DFT results

Crystal	Case	Method	Remark	d$_{min}$(O_ads-Al_surf) [Å]	Maximum change in C–O bond length upon adsorption [Å]	Maximum change in O–H bond length upon adsorption [Å]	Largest-magnitude change in C-C bond length on adsorption (signed) [Å]
acetic acid adsorbed on bare NiAl(110)	coverage 1.08 per nm², intact	r2SCAN+rVV10	at best metastable, as a reacted form is lower in r2SCAN+rVV10	1.93	-0.056	0.045	-0.010